Simulation summary

ωB97X-D3(BJ) gives the gas-phase protolysis GeCl3OH + H2O → GeCl2(OH)2 + HCl a Ge–Cl bond distance (reacting bond, first reactant) of 2.12 angstrom, a Mayer bond order of the reacting Ge-Cl bond in the first reactant of 1.10, a net charge on the Ge atom in reactant 1 by Hirshfeld partitioning of 0.48 e, a length of the hydrogen–oxygen bond that reacts in the second reactant of 0.96 angstrom and a Mayer bond order (MBO) of the reactive H–O bond in the second reactant of 1.00.
DFT-r2SCAN predicts that layered hexagonal (held flat) AlN with Sr on 4.17% of the cation sites and Hf on 4.17% of the cation sites (stress-free, one quasi-random Al44Sr2Hf2N48 cell) (remark: not checked against measurements) has an a-axis length of 3.349 angstrom and a c of 4.248 angstrom.